Calculated properties

Calculations on Ti<sub>2</sub>GaP (No. 63) (with the lattice vectors of Zr<sub>2</sub>GaP) with r2SCAN yield a DOS within ~0.2 eV of E<sub>F</sub> of 0.709 states/eV per atom.
With r2SCAN, we obtain for Nb<sub>2</sub>SiGeSe<sub>2</sub> (No. 115) a calculated bandgap of 0.00 eV.